Calculated properties

1. amorphous In-Zn oxide (In:Zn = 1:1), O atom (bonded to 2 In and 2 Zn at 2.00 to 2.24 Å), defect-free, quenched sample 6: r2SCAN with semicore states (remark: such values missed their lab check; a learned potential made the glass; the sign means little, as η is near 1) ¹⁷O quadrupolar coupling constant C_Q -2.25 MHz
2. amorphous In-Ga-Zn-O (In:Ga:Zn = 3:2:1), In atom (with a share of the trapped electrons; neighbours O at 2.16, 2.18, 2.22, 2.33 and 2.50 Å; nearest metal In at 2.90 Å; 1.94 Å from the defect) at an O vacancy (charge 0; the missing O was bonded to 3 In; nearest metals In at 1.9 Å, In at 1.9 Å, In at 2.5 Å, In at 3.0 Å and Ga at 3.4 Å): r²SCAN (remark: such values missed their lab check, which had only other elements; a learned potential made the glass) ¹¹⁵In quadrupolar coupling constant C_Q -207 MHz, quadrupolar asymmetry 0.65
3. the reaction SiH2I2* → SiH2I* + I* on Si-terminated Mo3Si(110) precovered with 8.9 Cl per nm², 1.35 nm² cell: rev-vdW-DF2 (remark: this method missed its lab check on clean surfaces' barriers; the layer rearranges into a higher form than its reference, and a lower one may exist; it binds differently on the clean surface) transition-state energy relative to that on the clean surface, both referenced to the gas phase 4.25 eV
4. single Si vacancy in the near-interface region of HfSiO4 on (001)-oriented Si, 0.4 Å into the Si from interface 1, the upper (001) face of Si against HfSiO4, at a site bonded to 2 O + 2 Si: r²SCAN (remark: one site in one model; includes a wider rearrangement of the stack; not converged with the cell's size; the same calculation in HSE06 missed its lab check) effective correlation energy U_eff at charge state -1 -0.51 eV
5. amorphous In-Ga oxide (In:Ga = 2:1), O atom (bonded to 3 In and 1 Ga; 2.76 Å from the defect) at an O vacancy holding two H (charge +2; as one H on metal and a hydroxyl; the missing O was bonded to 1 In and 2 Ga; nearest metals Ga at 2.0 Å, Ga at 2.1 Å, In at 2.4 Å, In at 3.0 Å and Ga at 3.7 Å): HSE06 on r2SCAN geometries (remark: such values missed their lab check; a learned potential made the glass) ¹⁷O quadrupolar coupling constant C_Q -2.94 MHz
6. amorphous InGaZnO4 with a low mass density of 4.75 g cm⁻³, mean spectrum of 8 random O atoms, defect-free, quenched sample 6, 1 eV broadening, energy scale calibrated to ZnO's measured peak: r2SCAN with a full core hole (remark: not checked against measurements; a learned potential made the glass) maximum cross-section σ_max of the 1st of 2 O K-edge absorption peaks 0.87 Mb, σ_peak (O K-edge, 2nd of 2 peaks) 0.71 Mb
7. a-Nb2O5, reaction Nb-O + NH3 → Nb-NH2 + H-O of one molecule with one Nb-O bond, at one 2.01 Å bond picked as typical, with the attacked Nb bonded to 5 O, and the leaving O to 3 Nb at angles of 105° and 124° to the bond: r2SCAN+rVV10 (remark: this method missed its lab check on reaction energies; a learned potential made the glass; other bonds change too; the search is unsure in glasses with a metal) ΔGr (T = 25 °C, pi = 1 bar for every gas) 0.95 eV, ΔGr (T = 400 °C, pi = 1 bar for every gas) 1.61 eV, ΔGr (T = 900 °C, pi = 1 bar for every gas) 2.44 eV
8. gaseous Ni(OH)(dmamp), name: (1-dimethylamino-2-methyl-2-propoxo)(hydroxo)nickel: G0W0@ωB97X-D3(BJ)//ωB97X-D3(BJ) (remark: not checked against measurements) binding energy of the occupied level numbered 31 from the HOMO, degenerate sets counted once 15.1 eV, binding energy of the occupied level numbered 32 from the HOMO, degenerate sets counted once 15.2 eV, binding energy of the occupied level numbered 33 from the HOMO, degenerate sets counted once 15.4 eV, binding energy of the occupied level numbered 34 from the HOMO, degenerate sets counted once 16.5 eV, binding energy of the occupied level numbered 35 from the HOMO, degenerate sets counted once 16.7 eV, binding energy of the occupied level numbered 36 from the HOMO, degenerate sets counted once 16.9 eV
9. bare Si0.5Ge0.5(100) slab with surface dimers buckled in a p(2 × 2) pattern, Si atom (bonded to 3 H and N; one of 3 alike) of intact adsorbed trisilylamine, coverage 0.82 per nm²: HSE06 ΔSCF on r2SCAN+rVV10 geometries (remark: its lab check passed, but had no case like this; one random arrangement of the alloy; at best metastable, as a reacted form is lower) binding energy Eb of the silicon 2p3/2 level with respect to the vacuum level of the surface without adsorbates (calibrated to one measured line) 106.65 eV, Si 2p3/2 CLS relative to the substrate component 2.42 eV
10. a-Zn2SiO4, reaction Si-O + H2 → Si-H + H-O of one molecule with one Si-O bond, at one 1.68 Å bond picked as typical, with the attacked Si bonded to 4 O, and the leaving O to 1 Si and 3 Zn at angles of 87°, 108° and 108° to the bond: r2SCAN+rVV10 (remark: barely checked against measurements; a learned potential made the glass; other bonds change too; probably about 0.2 eV too low, to judge by coupled cluster on molecules; the search is unsure in glasses with a metal; reducing the cations instead may be far more favourable; the highest of 2 saddles) relative TS energy ΔETS (w.r.t. the gas-phase reactant and guest-free glass) 2.37 eV, energy barrier relative to the most stable pre-reaction complex at the bond 2.34 eV
11. bare Al(111), band of the skeletal bend at N bonded to two Al and two C (mixed with the symmetric Al-N stretch of N bonded to two Al and two C; one mode per cell) at the reacting site before the step SiMe3* → SiMe2* + Me* (earlier: SiMe3(NMe2) dissociates at its bond to NMe2), 1.1 nm² cell: PBEsol (remark: such values missed their lab check in r2SCAN+rVV10) harmonic frequency 490 cm-1
12. amorphous Ga-Zn oxide (Ga:Zn = 1:5), Zn atom (bonded to 5 O; 2.83 Å from the defect) at an O vacancy holding two H (charge +2; as one H on metal and a hydroxyl; the missing O was bonded to 1 Ga and 3 Zn; nearest metals Ga at 1.7 Å, Zn at 2.1 Å, Zn at 2.1 Å, Zn at 2.3 Å and Zn at 3.4 Å): r²SCAN (remark: not checked against measurements; a learned potential made the glass; without the cell's charged background, about 0.2 eV higher per unit of positive charge; with the core hole its sign may differ) initial-state Zn 1s core-level binding energy shift relative to the Zn average in the defect-free film 0.14 eV, Zn 1s binding energy shift in the initial-state approximation, relative to the same atom without the defect 0.09 eV
13. monoclinic HfO2 [P2_1/c, monoclinic], zirconium on the hafnium site adjacent to scandium on the hafnium site, charge 0, spin 1/2, about C1 symmetry, nucleus: Zr with 7 O at 2.02 to 2.28 Å, part of the defect, 3.77 Å from the atom with the most spin: r2SCAN on HSE06 geometries (remark: the isotropic part is numerically unsure by about 3 MHz; the isotropic part lacks core polarization; in a test radical the isotropic part was over 25% off the all-electron value) isotropic hyperfine parameter a for zirconium-91 0.82 MHz
14. α-cristobalite SiO2(101) with 4.9 single silanols per nm², reaction O-WF5* + iPrOH → O-WF4(OiPr)* + HF (co-reactant's ligand exchange; following O-H* + WF6 → O-WF5* + HF; the grafted W is bonded to one O of the surface), 1.63 nm² cell: transition-state theory on r2SCAN+rVV10 (remark: this method missed its lab check on barriers) log10(kf/s⁻¹) at 300 °C starting from the adsorbed pre-reaction complex 4.6, log10(kf/s⁻¹) at 400 °C starting from the adsorbed pre-reaction complex 5.7
15. diffusion of the B interstitial or interstitialcy along the Σ3 (111)[1-10] symmetric tilt grain boundary in diamond-cubic Si, charge 0: PBEsol (remark: not checked against measurements; a filled level lies in the conduction band, so the defect's own charge may not be the cell's) segregation energy with respect to the identical defect in bulk silicon (negative = favourable) -0.24 eV
16. ALD surface step HCOOH* + Cl* → HCOO* + HCl* on Ir(111) with 7.8 nm⁻² of preadsorbed Cl, 1.03 nm² cell: RPBE//rev-vdW-DF2 (remark: the search may have missed a lower arrangement of the layer; it binds differently on the clean surface) transition-state energy relative to that on the clean surface, both referenced to the gas phase 2.47 eV